Computed values

We ran hybrid DFT (HSE06) on wurtzite ZnO with Be on 50% of the cation sites (stress-free, one quasi-random Zn24Be24O48 cell, single domain) (remark: not checked against measurements; functionals disagree widely) and found that its piezoelectric constant e33 is -0.10 C/m².
When ZrO2:La (Pca2₁, 12.5% cation-site substitution, 3.12% of O sites vacant for charge balance) (fully relaxed (zero stress), one Zr28La4O62 SQS realization, single ferroelectric domain, Voigt axes 1 ∥ long lattice vector and 3 ∥ P counted from fluorite) is calculated with DFT (r2SCAN) (remark: not checked against measurements; the polar phase is strongly distorted; functionals disagree widely), the piezoelectric constant e33 is -0.50 C/m².
When wurtzite GaN with Zn on 8.33% of the cation sites and Zr on 8.33% of the cation sites (stress-free, one quasi-random Ga40Zn4Zr4N48 cell, single domain) is calculated with DFT (PBEsol) (remark: not checked against measurements), the piezoelectric constant e33 is 1.19 C/m², the piezoelectric constant e31 is -0.51 C/m², the piezoelectric constant e15 is -0.29 C/m² and the piezoelectric constant e31,f of a clamped film is -0.89 C/m².
We ran DFT (LDA) on wurtzite GaN with Mg on 16.7% of the cation sites and Ti on 16.7% of the cation sites (stress-free, one quasi-random Ga32Mg8Ti8N48 cell, single domain) (remark: not checked against measurements) and found that its piezoelectric constant e33 is 1.23 C/m², its piezoelectric constant e31 is -0.48 C/m², its piezoelectric constant e15 is -0.26 C/m² and its piezoelectric constant e31,f of a clamped film is -0.97 C/m².
We ran r²SCAN+rVV10 on polar orthorhombic ZrO2 doped with 6.25% Al (cation-site basis) with both compensating (1.56%) and uncompensated (1.56%) vacancies on the O sites (fully relaxed (zero stress), one Zr30Al2O62 SQS realization, single ferroelectric domain, Voigt axes 1 ∥ long lattice vector and 3 ∥ P counted from fluorite) (remark: not checked against measurements) and found that its piezoelectric constant e33 is -1.72 C/m², its piezoelectric constant e31 is -1.79 C/m², its piezoelectric constant e32 is -1.83 C/m², its piezoelectric constant e15 is -0.41 C/m² and its piezoelectric constant e24 is 0.84 C/m².
When wurtzite ZnO alloyed with Cd at 8.33% of the cation sites (unstressed single-domain crystal, disorder represented by a single Zn44Cd4O48 quasirandom cell) is calculated with DFT (PBEsol) (remark: not checked against measurements; the gap is narrow, which makes responses unsure), the piezoelectric constant e33 is 1.28 C/m², the piezoelectric constant e31 is -0.65 C/m², the piezoelectric constant e15 is -0.50 C/m² and the piezoelectric constant e31,f of a clamped film is -1.33 C/m².
We ran r²SCAN+rVV10 on aluminum- and gadolinium-doped Pca2_1 Hf0.5Zr0.5O2 with the two dopants on 6.25% and 6.25% of the cation sites respectively and 3.12% of the O sites vacant for charge compensation (fully relaxed (zero stress), one Hf14Zr14Al2Gd2O62 SQS realization, single ferroelectric domain, Voigt axes 1 ∥ long lattice vector and 3 ∥ P counted from fluorite) (remark: not checked against measurements; functionals disagree widely) and found that its piezoelectric constant e33 is -2.32 C/m².
When ZrO2:Sc (Pca2₁, 6.25% cation-site substitution, 1.56% of O sites vacant for charge balance) (single-domain (111) epitaxial film at -1% in-plane biaxial strain, single Zr30Sc2O63 SQS, 1 ∥ long axis, 3 ∥ polarization defined relative to the fluorite phase) is calculated with DFT (PBEsol) (remark: not checked against measurements), the piezoelectric constant e33 is -1.47 C/m², the piezoelectric constant e31 is -1.02 C/m², the piezoelectric constant e32 is -1.66 C/m², the piezoelectric constant e15 is -0.16 C/m² and the piezoelectric constant e24 is 0.77 C/m².